* bare Rh(111), N atom (bonded to N, and to Rh of the surface) of intact adsorbed N2, coverage 1.01 per nm²: r2SCAN on r2SCAN+rVV10 geometries initial-state Bader charge of N (no core hole) -0.54 e, q<sub>Bader</sub>(N) with the core hole (hole charge included) -0.78 e, Bader electron gain ΔN of the adsorbate in response to core ionization (overestimates the transferred charge) 0.90
* single molybdenum adatom at a close-packed step of Cu(100): r2SCAN+rVV10 (remark: this method missed its lab check on barriers; the adatom is metastable, as it's lower once it enters or rearranges the surface) hopping activation energy on the upper side of the step, on the terrace 0.435 eV, barrier to adatom hopping along the ascending step edge, on the lower terrace side 0.282 eV, activation energy for hopping down over the step edge, starting at the upper edge 0.810 eV, ΔE<sub>ES</sub> for the hopping mechanism, E<sub>TS</sub>(descent) − E<sub>TS</sub>(terrace) 0.456 eV, E<sub>a</sub> for step descent by exchange (initial state at the upper step edge) 0.523 eV, ΔE<sub>ES</sub> for the exchange mechanism, E<sub>TS</sub>(descent) − E<sub>TS</sub>(terrace) 0.169 eV
* Ga<sub>3</sub>Zr<sub>2</sub> (space group Fdd2), DFT-r2SCAN optimised structure, c<sub>0</sub> < a<sub>0</sub> < b<sub>0</sub>: r2SCAN + SOC + Boltzmann transport with a constant mean free path (remark: the same calculation in r2SCAN missed its lab check) ordinary low-field Hall coefficient R<sub>H</sub> for B ∥ a at 295 K (negative for electrons) 3.46 ×10⁻¹⁰ m³/C, weak-field ordinary Hall coefficient at 295 K with the magnetic field along the b axis 1.28 ×10⁻¹⁰ m³/C, normal Hall coefficient at 295 K in a weak magnetic field parallel to c (negative for n-type conduction) 9.13 ×10⁻¹⁰ m³/C, ordinary ⟨R<sub>H</sub>⟩ (295 K, B → 0, orientation average) 4.62 ×10⁻¹⁰ m³/C
* wurtzite AlN, carbon on the nitrogen site (C<sub>N</sub>), most favourable atomic arrangement for each defect charge: r²SCAN (remark: not checked against measurements) charge-state transition level (+/0) referenced to the VBM 0.26 eV, pressure coefficient of ε(+1/0) − E<sub>V</sub> -5 meV/GPa, shift per unit pressure of the (+1/0) trap depth measured from the conduction band edge, E<sub>C</sub> − E<sub>T</sub> 47 meV/GPa
* surface reaction SiClOC(CH<sub>3</sub>)(CHC(CH<sub>3</sub>)(O))(ads) → acac(ads) + SiCl(ads) on CsCl-type RuSi(110) with Ru/Si termination, acac: acetylacetonate: RPBE//rev-vdW-DF2 (remark: not checked against measurements) Δ<sub>r</sub>E for separately adsorbed species 0.29 eV
* gaseous Ir(acac)(CO)2, name: (acetylacetonato)dicarbonyliridium: ωB97M-V without VV10//ωB97X-D3(BJ) dipole moment μ 4.28 D
* amorphous InGaZnO_x (In/Ga/Zn molar ratio 1/3/6), O atom (bonded to 1 Ga and 2 Zn; 2.60 Å from the defect) at interstitial H (charge -1; as H on metal; nearest metals Ga at 1.6 Å, Zn at 1.9 Å, Zn at 2.6 Å, Ga at 2.7 Å and Ga at 3.1 Å): LAK on r2SCAN geometries (remark: such values missed their lab check; a learned potential made the glass; usually not the lowest form at this charge) ¹⁷O QCC (C_Q) 2.87 MHz
* isolated system of one neutral beryllium atom and one neutral silicon atom, lowest electronic state found, classical scattering, repulsive part of the potential, vs. center-of-mass energy: scalar-relativistic CCSD(T) (remark: not checked against measurements) σ<sub>m</sub> at 100 eV 1.58 Å², σ<sub>m</sub> at 300 eV 0.758 Å², σ<sub>m</sub> at 1000 eV 0.286 Å², σ<sub>m</sub> at 3000 eV 0.0900 Å²
* pristine InP(110), Si atom (in C3H9Si; bonded to 3 C, and to P of the surface) of the adsorbed product of the step SiMe3(NMe2) → SiMe3* + NMe2*, at a coverage of 0.68/nm²: r2SCAN ΔSCF on r2SCAN+rVV10 geometries (remark: not checked against measurements; the product may have lower forms) Si 2p3/2 core-level shift relative to Si bonded to N and 3 C in gas-phase SiMe3(NMe2) -0.70 eV, initial-state part of the Si 2p3/2 shift (relative to Si bonded to N and 3 C in gaseous SiMe3(NMe2)) 1.18 eV, final-state (screening) part of the Si 2p3/2 shift (relative to Si bonded to N and 3 C in gaseous SiMe3(NMe2)) -1.88 eV
* porous low-k organosilicate glass (SiCOH) with two methyl groups per three Si atoms (simulated as Si<sub>27</sub>C<sub>18</sub>O<sub>45</sub>H<sub>54</sub>), reaction Si-O + HBr → Si-Br + H-O of one molecule with one Si-O bond, one site selected for low final-state energy, d(Si–O) = 1.63 Å, ∠Si–O–Si = 151°, attacked Si with 3 O and 1 C neighbors, leaving O with 2 Si: transition-state theory on r2SCAN+rVV10 (remark: not checked against measurements; the glass is a bond-switching model; may be several orders of magnitude too high; rough, as the saddle's unstable mode wasn't resolved; no tunnelling or back reaction) common logarithm of the rate constant in s⁻¹ at T = 25 °C, given a molecule neighboring the bond -9.5, log10(r/s⁻¹) for the per-bond rate r at 25 °C and an equilibrium gas pressure of 1 bar -11.3
* reconstructed fluorinated rutile TiO<sub>2</sub>(110) surface bearing both bridging and terminal F, with 3.5 HF adsorbed per nm², removal of one surface atom as TiF4(g), 1.15 nm² slab cell: RPBE//r2SCAN+rVV10 (remark: not checked against measurements; a rebuilt layer, which a real surface needn't reach; an upper bound; sensitive to the slab's thickness) lowest removal energy found among the sites, with any ligands supplied by the surface 0.10 eV
* bare Mo(110) surface, reaction [C6H12BO2]* + MoCl5 → Cl* + [C6H12BO2]MoCl4* at a full inhibitor layer of pinacolborane (bound by HBpin → BC6H12O2* + ½ H2; 2.6 per nm²), 1.54 nm² surface unit cell, gas-phase pressure of 10 Pa: transition-state theory on rev-vdW-DF2//r2SCAN+rVV10 (remark: not checked against measurements; each molecule is taken to wait as the bound ion; from a constrained structure, not a true saddle; the adsorbed precursor is ionized, so this holds only at about one per cell; with estimated vibrations) log10 of the rate constant from the adsorbed state in s⁻¹ at 400 °C -15.9